{"compound": "C_3≡C• near the diamond(111) interface with SiO2", "system": "0.7 Å into the diamond from interface 1, total charge 0, reaction: C• + H2 → C-H + H", "method": "HSE", "remark": "one path at one site in one model; not checked against measurements", "initial-state energy on the reaction path, measured from the bare neutral dangling bond and isolated H2 [eV]": 0.11, "apparent activation energy relative to the separated neutral dangling bond and gas-phase H2 [eV]": 0.65, "final-state energy on the reaction path, measured from the unreacted neutral dangling bond and isolated H2 [eV]": 0.09, "reaction energy for infinitely separated reactants and products [eV]": 0.02}